Simulation summary

An ordered monolayer of the amine C18H39N (R-NH2 → RNH2*, R = octadecyl) on bare β-Mo2N(001) (5.54 molecules per nm², 1 per cell) was studied in rev-vdW-DF2 (remark: this kind of calculation missed its lab check; r2SCAN+rVV10's magnetism here may be an artefact; such changes were mostly too negative; its size may be too small, as electrons can leak through the layer), where its work function shift relative to the uncoated surface equals -2.52 eV.
Within PBEsol on HSE06 geometries, the complex formed by Ca replacing Al and Mg replacing Al in Al1 N1 (charge -1, spin 1/2, about Cs symmetry, nucleus: Al with 4 N at 1.89 Å, 4.15 Å from the atom with the most spin, mean of 2 alike) (remark: the isotropic part lacks core polarization) is found to have an isotropic component of the aluminum-27 hyperfine interaction of 0.53 MHz and a ²⁷Al anisotropic hyperfine constant b (A∥ = a + 2b) of 0.21 MHz.
Within DFT-LDA, polar orthorhombic (Pca21) HfO2 with Y on 6.25% of the cation sites and V on 6.25% of the cation sites (fully relaxed, single Hf28Y2V2O64 SQS) (remark: not checked against measurements) is found to have a ⟨ε∞⟩ of 5.46.
Within PBEsol ΔSCF on r2SCAN+rVV10 geometries, a C atom (in C3H7AlO; bonded to 3 H and C; one of 2 alike) of the adsorbed product of the step O-H* + O-AlMe(OiPr)* → (O)2Al(OiPr)* + CH4 (earlier: AlMe2(OiPr) monomer binds at O-H and loses Me as CH4) on (0001)-oriented hexagonal La2O3 with a hydroxylated surface carrying 10.0 OH sites per nm² (coverage = 0.83/nm2) (remark: its lab check passed, but had no case like this; one of several forms of this termination; the surface is metastable, as it has a lower form; the product may have lower forms; a little less sure, as it converged slowly) is found to have a C 1s binding energy (referenced to the vacuum level of the adsorbate-free surface, calibrated to one measured line) of 289.12 eV.
magnesium- and silicon-codoped wurtzite AlN, with 8.33% and 8.33% of cation sites occupied, respectively ((0001) thin film, in-plane biaxial strain -2%, one Al40Mg4Si4N48 quasirandom supercell, homogeneous ferroelectric switching along the path through the planar h-BN-like configuration) was studied in HSE06 on r2SCAN+rVV10 geometries (remark: not checked against measurements), where its transition-state energy for polarization switching, relative to the initial polar state equals 577.0 meV per formula unit.
Within HISS, the complex formed by Al replacing Hf and Al replacing Hf in monoclinic HfO2 (space group P21/c) (net magnetization 1 μB (q = -1), 0 μB (q = -2), metastable geometry for q = -1) (remark: one charge is never the lowest (negative U); such values missed their lab check) is found to have a vertical emission energy for radiative capture of an electron by the defect in charge state -1 of 3.52 eV and a vertical photoionisation energy for electron release from charge state -2 of 6.31 eV.
the reaction CHOH* → CH* + OH* on Mo/Si-terminated tetragonal MoSi2(110) was studied in harmonic transition-state theory on optB88-vdW//rev-vdW-DF2 (remark: the same calculation in rev-vdW-DF2 missed its lab check on barriers), where its log10(kf/s⁻¹) at 200 °C equals 12.5, its log10(kf/s⁻¹) at 300 °C equals 12.7, its log10(kf/s⁻¹) at 400 °C equals 12.7 and its log10 of the reverse rate coefficient in s⁻¹ per surface site at 300 °C, for unit coverages of the reacting species equals -5.3.
Rh (space group Fm-3m) (under uniaxial compression along [110], all other stress components relaxed) was studied in r²SCAN, where its strain perpendicular to both the compression axis and [001] at 0.8% axial shortening equals 0.1 %, its strain perpendicular to both the compression axis and [001] at 2% axial shortening equals 0.2 %, its strain perpendicular to both the compression axis and [001] at 4% axial shortening equals 0.4 %, its strain perpendicular to both the compression axis and [001] at 6% axial shortening equals 0.5 %, its strain perpendicular to both the compression axis and [001] at 8% axial shortening equals 0.7 % and its strain perpendicular to both the compression axis and [001] at 10% axial shortening equals 0.9 %.
Bi replacing Y in rhombohedral YOF was studied in r2SCAN with HSE06 band edges (remark: such peaks were too low in GaN), where its PL peak position for radiative electron capture by the +1 charge state equals 4.26 eV.
Within r2SCAN + transition-state theory with a kT/h prefactor, near-interface O vacancy in SiO2/Si(110) (0.1 Å into the Si from interface 1, total charge 0, reaction: Si-Si + H2 → Si-H + H-Si) (remark: one path at one site in one model; not checked against measurements) is found to have a lg(kf/s⁻¹), ZPE-corrected, at 125 °C of -15.2, a lg(kf/s⁻¹), ZPE-corrected, at 400 °C of -3.5, a common logarithm of the zero-point-corrected back-reaction rate in s⁻¹ at 125 °C of -16.6 and a common logarithm of the zero-point-corrected back-reaction rate in s⁻¹ at 400 °C of -4.3.
The etch step (*Ge)3Ge• + BCl3(g) → (*Ge)3GeCl + BCl2(g) (the dangling bond taking Cl from BCl3) on Ge(111), with one H on each top Ge atom (1.25 nm² cell) was studied in HSE06-D3(BJ)//r2SCAN+rVV10 (remark: its k-points omit Γ, so the gap may be too wide), where its calculated gap between the highest occupied and lowest unoccupied levels of the thin slab before reaction, including surface states equals 0.88 eV, its position of the slab's highest filled level prior to reaction, with the vacuum level set to zero equals -4.88 eV, its slab LUMO energy vs. vacuum before the reaction step equals -4.00 eV, its calculated gap between the highest occupied and lowest unoccupied levels of the thin slab, surface states included, after the step and loss of any gaseous product equals 1.82 eV, its vacuum-aligned highest occupied level of the product slab, free of gaseous products equals -5.18 eV and its slab LUMO energy vs. vacuum after reaction, with any gas-phase product removed equals -3.36 eV.
The etch step (*N)2SiF2 + HF(g) + HF(g) → (*N)SiF3 + *NH + HF(g) (HF breaking the Si-N back bond, with a second HF as the proton's relay; once the site has reacted with 1 HF) on amorphous Si3N4 substrate covered with NH2 at 4.3 per nm² and NH at 4.3 per nm² (1.16 nm² slab cell, reaction at the Si with starting bonds of 1.59 and 1.60 Å to F and 1.71 and 1.73 Å to N, of which the 1.71 Å one is cleaved) was studied in RPBE//r2SCAN+rVV10 (remark: not checked against measurements; a proton is already shared or passed in the adsorbed state; one patch of a glass that a learned potential made; one site of one small amorphous model; the surface is metastable, as it has a lower form), where its coadsorption energy E_coads of both reactant molecules (negative = bound) equals -0.86 eV.
Within HSE06 ΔSCF, an O atom (bonded to 3 Al at 1.79 to 1.98 Å; 2.0 Å from the defect's centre; 2.5 Å into the amorphous Al2O3 from the interface) at an O vacancy (charge +2; 3.8 Å into the amorphous Al2O3 from the interface) in a stack of Al2O3-covered Si(001) (remark: atoms' shifts narrowly missed their lab check; one small model of the interface; includes a wider rearrangement of the stack; an unsure alignment) is found to have an O 1s core-level shift with respect to the mean binding energy in the interior of a-Al2O3 without the defect of 0.52 eV.
The band of the antisymmetric Si-O stretch of O bonded to two Si (one mode per cell) at the reacting site after the step O-H* + SiH3(NiPr2) → O-SiH3* + HNiPr2 on alpha-cristobalite SiO2 (101) surface carrying 4.9 × 10¹⁴ single silanols/cm² (supercell cross-section 1.6 nm²) was studied in r2SCAN+rVV10 (remark: such values missed their lab check in r2SCAN+rVV10; the product may have lower forms), where its harm. freq. equals 1154 1/cm and its harmonic wavenumber after deuteration (H → D) equals 1146 1/cm.
Within HSE06 on r2SCAN geometries, an O atom (bonded to 3 In; 3.54 Å from the defect) at an O vacancy (charge +2; the missing O was bonded to 4 In; nearest metals In at 2.3 Å, In at 2.7 Å, In at 2.7 Å, In at 2.8 Å and In at 3.4 Å) in amorphous In-Zn oxide (In:Zn = 5:1) (remark: such values missed their lab check; a learned potential made the glass) is found to have a nuclear quadrupole coupling constant C_Q of ¹⁷O of 4.38 MHz.
Within LC-ωPBE-D3(BJ)/SMD//B3LYP-D4, Si-N bond cleavage in Si(NH2)(OH)2-NHSiH3 (silicon nitride cluster model) by HO2⁻ in water, O-O bond of HO2⁻ retained (3 added explicit waters, c(etchant) = 1 mol/L, along the associative path) (remark: this method missed its lab check; a deeper minimum may come first, from which it would be higher; ωB97M-V's Si-N barriers are far below those from measured etch rates) is found to have an overall free-energy barrier ΔG‡ (25 °C, largest climb from the reactants or any earlier minimum) of 38.6 kJ/mol and a log10 of the per-bond transition state theory rate in s⁻¹ at 25 °C in 1 M etchant of 6.0.
Migration of the Fe interstitial in N2 Ta1 Ti1 (space group I41/amd) (ordered alloy) was studied in RPBE on r2SCAN geometries (remark: not checked against measurements), where its energy barrier for migration parallel to [010] equals 0.63 eV, its barrier to long-range 3D migration equals 0.69 eV and its formation energy of the highest transition state for Fe migration, referenced to bulk Fe equals 6.10 eV.
The ligand transfer F* + SiHCl(CH3)2 → Cl* + SiHF(CH3)2, which hands Cl to a top Al atom (originally bonded to 2 O and 2 F) on amorphous Al2O3 with 7.2×10¹⁴ F atoms/cm² (1.11 nm^2 surface supercell) was studied in rev-vdW-DF2//r2SCAN+rVV10 (remark: not checked against measurements; one patch of a glass that a learned potential made; the surface is metastable, as it has a lower form), where its E(most strongly bound state found) − E(separated reactants) equals -1.12 eV and its ΔE_reaction, most strongly bound state found to noninteracting products equals 1.01 eV.
An O atom (bonded to 2 In and 1 Ga; 2.68 Å from the defect) at an O vacancy with one H 4.2 Å away (charge -1; as H on metal; the missing O was bonded to 1 In and 2 Ga; the metals nearest to the vacant site are Zn at 1.7 Å, In at 1.8 Å, In at 2.3 Å, In at 2.4 Å and Ga at 3.5 Å) in a-InGaZnO (In:Ga:Zn = 4:1:1) was studied in r²SCAN (remark: not checked against measurements; a learned potential made the glass; metals trap two of the electrons, and in HSE06 such forms are almost never as stable as charge +1; without the cell's charged background, about 0.2 eV higher per unit of positive charge; with the core hole its sign may differ), where its O 1s binding energy shift in the initial-state approximation, relative to the O mean in the pristine film equals -0.55 eV and its defect-induced initial-state shift in the O 1s binding energy of the same atom equals -0.21 eV.
Zn2SnO4 (P4122), with 25% of Sn replaced by Ce (3.1 × 10^21 cm^-3) (periodic neutral impurities, r2SCAN lattice of the undoped host, spin-orbit coupling neglected) was studied in TASK on r2SCAN geometries (remark: not checked against measurements), where its calculated lowest in-gap impurity band centre, E − E_VBM equals 2.50 eV, its calculated bottom of the lowest impurity band in the gap, above the valence band edge equals 2.49 eV, its calculated E_top − E_VBM of the lowest in-gap impurity band equals 2.51 eV, its occupancy of the lowest-energy impurity band lying in the gap equals 0.0 %, its localization on Ce of the lowest impurity band in the gap equals 99 % and its Ce neighbor projection of the lowest in-gap impurity band equals 0.0 %.
Ruddlesden-Popper-type Sr5Zr4O13 (fully relaxed) was studied in DFT-LDA (remark: not checked against measurements), where its energy referenced to 4 perovskite SrZrO3 + 1 NaCl-type SrO equals 122.3 meV per formula unit.
HNMe2 adsorbed on bare anatase TiO2(001) (associative (non-dissociative) adsorption at 0.78 nm⁻²) was studied in HSE06-D3//r2SCAN+rVV10 (remark: the real surface's reconstruction is left out; the surface is metastable, as it has a lower form; a bond of the surface opens), where its adsorption energy (negative if bound) equals -2.23 eV.
Within transition-state theory with Eckart tunneling on PW6B95-D3(BJ)//ωB97X-D3(BJ), the metathesis reaction Ta(CH3)3Cl2 + Ga(CH3)3 → Ta(CH3)4Cl + Ga(CH3)2Cl in the gas phase (remark: not checked against measurements; a lower saddle may exist) is found to have a log10 rate constant (cm3 molecule-1 s-1, 100 °C, high-P limit) of -17.4, a log10 rate constant (cm3 molecule-1 s-1, 200 °C, high-P limit) of -16.9, a log10 rate constant (cm3 molecule-1 s-1, 300 °C, high-P limit) of -16.6 and a log10 rate constant (cm3 molecule-1 s-1, 400 °C, high-P limit) of -16.3.
Co replacing Ge in argutite (GeO2) (charge 0, spin 1/2, about D2h symmetry, nucleus: Co with 6 O at 1.87 Å, part of the defect and with the most spin) was studied in HSE, where its spin-up minus spin-down electron count in the atom's Voronoi cell equals 1.005 electrons, its s contribution to the site's PAW-sphere spin magnetisation equals 0.005 electrons, its spin-up minus spin-down p occupation in the atom's PAW sphere equals 0.013 electrons and its d-orbital spin population in the atom's PAW sphere equals 0.981 electrons.
Within LAK on r2SCAN geometries, an O atom (bonded to 3 In and 1 Zn; 3.08 Å from the defect) at an O vacancy holding one H (charge +1; as H on metal; the missing O was bonded to 2 In and 1 Ga; nearest metals In at 2.0 Å, Ga at 2.0 Å, In at 2.1 Å, Ga at 3.2 Å and Zn at 3.6 Å) in a-InGaZnO (In:Ga:Zn = 2:1:2) (remark: such values missed their lab check; a learned potential made the glass; includes a lasting rearrangement of the glass) is found to have a nuclear quadrupole coupling constant C_Q of ¹⁷O of -1.23 MHz.
Within r2SCAN ΔSCF on r2SCAN+rVV10 geometries, a Sb atom (bonded to 3 Cu of the surface) of reacted SbI3 (split into Sb (on Cu) and 3 × I (on Cu)) on clean Cu(111) (coverage = 1.14/nm2) (remark: not checked against measurements; other products may be lower) is found to have an EB(Sb 3d5/2) + Φ(adsorbate-free surface) − EB(Sb 3d5/2 of Sb bonded to 3 I in gas-phase SbI3) of -4.79 eV, an antimony 3d5/2 chemical shift (initial-state part, relative to antimony bonded to 3 I in SbI3 vapour, after adding the work function of the surface without adsorbates) of -1.84 eV and a final-state (FS) term of the Sb 3d5/2 CLS (ref. Sb bound to 3 I in SbI3 gas, adsorbate-free surface WF added) of -2.95 eV.
Within HSE06 on r2SCAN geometries, an H atom (neighbours Ga at 1.65 Å (which has 3 O), In at 2.11 Å (5 O); nearest O at 2.69 and 2.76 Å) at an O vacancy holding one H (charge +1; as H on metal; the missing O was bonded to 2 In and 1 Ga; nearest metals Ga at 1.9 Å, In at 2.1 Å, In at 2.7 Å, In at 3.3 Å and In at 3.5 Å) in amorphous In-Ga-O with In:Ga = 2:1 (remark: such values missed their lab check, which had only other elements; a learned potential made the glass) is found to have a ²H quadrupole coupling constant C_Q of 0.067 MHz and a quadrupole asymmetry parameter η of 0.18.
The complex formed by Cl replacing O and Mg replacing Ga in β-Ga2O3 (space group C2/m) (charge +1, spin 1/2, on the O site with 3 Ga at a mean 1.91 Å and the Ga site with 6 O at a mean 2.00 Å, about C1 symmetry, nucleus: O with 2 Ga at 1.92 to 2.09 Å and 1 Mg at 2.17 Å, with the most spin) was studied in HSE, where its isotropic hyperfine interaction with the oxygen-17 nucleus equals -52.4 MHz, its ¹⁷O anisotropic HFCC A_aniso (A∥ = A_iso + 2A_aniso) equals -129 MHz, its ¹⁷O nuclear quadrupole coupling e²Qq/h equals -13.9 MHz, its η equals 0.45, its spin-up minus spin-down electron count in the atom's Voronoi cell equals 0.876 electrons and its s contribution to the site's PAW-sphere spin magnetisation equals 0.013 electrons.
Zn replacing Mg in Mg1 O1 (spin magnetic moments of 1 and 0 μB in charge states +1 and 0, respectively) was studied in DD-r2SCAN, where its mass-weighted structural difference ΔQ = (Σ mi ΔR_i²)^½ between charge states +1 and 0 equals 1.19 amu^½ Å and its largest single-atom relaxation between charge states +1 and 0 equals 0.10 Å.
Within r2SCAN+rVV10, the reaction C2H5* + H* → C2H6(g) (recombinative desorption) at two neighbouring top atoms (N-C2H5 and N-H) on otherwise H-covered GaN(000-1) (H on three top atoms in four, 1.05 nm² cell) (remark: its electronic state is in doubt) is found to have a transition-state interatomic distance of the C–H bond made in the reaction of 1.26 Å, a TS bond length of the N–C bond that is cleaved of 4.01 Å, a TS bond length of the N–H bond that is cleaved of 1.35 Å and a lower bound on ν_imag at the transition state of 1225 1/cm.
Within LAK on r2SCAN geometries, an H atom (neighbours Zn at 1.71 Å (which has 3 O), Zn at 1.76 Å (3 O); nearest O at 2.82 and 2.90 Å) at an O vacancy holding one H (charge 0; as H on metal; the missing O was bonded to 1 Ga and 2 Zn; nearest metals Ga at 1.9 Å, Zn at 1.9 Å, Zn at 2.2 Å, Zn at 3.4 Å and Ga at 3.8 Å) in amorphous InGaZnO4 (remark: a learned potential made the glass; it may ionize in a larger cell; this form is never the stable one in HSE06) is found to have an atomic s spin population ρs in the PAW sphere of 0.026 electrons.
Within LAK on r2SCAN geometries, an In atom (neighbours O at 2.11, 2.13, 2.14, 2.15 and 2.18 Å; nearest metal Zn at 3.11 Å; 7.48 Å from the defect) at an O vacancy holding one H (charge 0; as H on metal; the missing O was bonded to 2 In and 1 Zn; nearest metals Zn at 1.8 Å, In at 1.8 Å, In at 3.3 Å, Ga at 3.5 Å and In at 3.5 Å) in a-InGaZnO (In:Ga:Zn = 4:2:3) (remark: a learned potential made the glass; it may ionize in a larger cell; this form is never the stable one in HSE06) is found to have an atomic s spin population ρs in the PAW sphere of 0.003 electrons, an on-site p spin magnetisation within the PAW radius of 0.002 electrons and a d-projected spin population within the atomic PAW sphere of 0.000 electrons.